First-principles data

* MnNiPI [P3m1, trigonal]: DFT-PBE formation energy -0.08 eV per atom
* Mg3SSeTe [P3m1, trigonal]: DFT-PBEsol formation energy -1.11 eV per atom
* Ga5PAs3Sb [R3m]: SevenNet-l3i5 (machine-learned potential) formation energy -0.30 eV per atom
* Cr2As [P4/nmm, tetragonal]: DFT (LDA) (remark: doubtful: it includes the strain energy of another functional's geometry) formation energy -0.05 eV per atom
* RuIrSi4 [R-3m, rhombohedral]: DFT-PBEsol formation energy -0.44 eV per atom
* Ga3InP4 [R3m]: DFT-PBEsol formation energy -0.33 eV per atom
* LiZn [Pm-3m, cubic]: DFT (r2SCAN) (remark: doubtful: it includes the strain energy of another functional's geometry) formation energy -0.11 eV per atom
* ZrMoN2 [P-6m2, hexagonal]: DFT-PBE formation energy -0.86 eV per atom